DFT results

TaFe4Cu (space group F-43m) was studied in r²SCAN, where its absolute local spin moment on Ta including SOC equals 0.76 μB, its absolute local spin moment on Fe including SOC equals 2.30 μB and its total spin magnetic moment with spin-orbit coupling equals 7.75 μB per formula unit.
Hf4FePd15 (space group P4/mmm) was studied in r²SCAN, where its absolute local spin moment on Fe including SOC equals 3.67 μB.
Ba2LaNpO6 (space group P21/c) was studied in r²SCAN+U, where its absolute local spin moment on Np including SOC equals 1.71 μB.
HgMn(SeO4)2 (space group C2/m) was studied in r²SCAN+U, where its absolute local spin moment on Mn including SOC equals 4.19 μB.
Within r²SCAN, CoNiPt (space group I4mm) is found to have an absolute local spin moment on Co including SOC of 2.11 μB, an absolute local spin moment on Ni including SOC of 0.86 μB, an absolute local spin moment on Pt including SOC of 0.29 μB and a total spin magnetic moment with spin-orbit coupling of 3.06 μB per formula unit.
Within r²SCAN, V4WCr3 (space group Pmmm) is found to have an absolute local spin moment on Cr including SOC of 1.49 μB and a total spin magnetic moment with spin-orbit coupling of 1.52 μB per formula unit.
Zr5FeBi3 (space group P-62m) was studied in r²SCAN, where its absolute local spin moment on Fe including SOC equals 2.38 μB.
TlVBr2F (space group P4/mmm) was studied in r²SCAN+U+rVV10, where its absolute local spin moment on V including SOC equals 2.19 μB.